DFT results

At the HSE06@PBE level, BaSr3Zr2O8 (space group Amm2) shows a calculated band gap of 5.11 eV.
According to DFT (LDA), elemental manganese (space group P4₁32, #213) has a lattice constant a of 5.892 Å, a density of 8.921 g/cm³, a mean distance to the nearest neighbour of 2.306 Å and a shortest distance between two atoms of 2.249 Å. Experiment gives Mn (α, I-43m) a density of 7.4 g/cm³ (298 K).
At the PET-OMAD-S (machine-learned potential) level, HfZr3Se4S4 (space group C2) shows a formation energy of -1.34 eV/atom.
According to vdW-DF-cx, the (110) facet of Ni₂GeSi (space group Pmm2, #25) (slab thickness = 6.9 Å) has a calculated band gap of 0.00 eV.
According to DFT (LDA), the (001) facet of Ir₂SbAsS₂ (space group P2₁, #4) (slab thickness = 11.8 Å) has a calculated smallest direct gap of 0.472 eV.
According to DFT-PBE, the (10-10) surface of wurtzite GaAs (space group P63mc) (3.5 Å film) has a surface energy of 0.40 J/m2. As measured, GaAs (F-43m) has a surface energy of 0.76 J/m² (single crystal, (110) face, double cantilever beam).
According to DFT-PBEsol, SrCa₃O₄ (space group C2/m, #12) has a calculated band gap of 3.43 eV.
At the LAK level, Al₃GaO₆ (space group R3, #146) (remark: doubtful: it includes the strain energy of another functional's geometry) shows a formation energy of -3.04 eV/atom.